With DD-RSH-CAM, we obtain for C-site P in monoclinic LaCO (space group C2/m, monoclinic) (1/8 substitution) a calculated widest band gap in the vicinity of the Fermi level of 1.945 eV, a calculated energy of the lowest unoccupied state relative to the highest occupied state of 1.797 eV, a net μ$_{spin}$ per cell of 1 μB and a maximum spin magnetic moment on a single atom of 0.237 μB.